Simulation summary

AgAlF6 (space group R-3) was studied in hybrid DFT (HSE06) (remark: doubtful: a missing or small moment may come from starting with too little spin, or none), where its frequency of the lowest Γ-point optical mode (negative values denote imaginary frequencies) equals -2676 1/cm.
Within DFT (r2SCAN), Al5N2AsSb2 (space group R3m) is found to have a frequency of the lowest Γ-point optical mode (negative values denote imaginary frequencies) of -28.49 1/cm.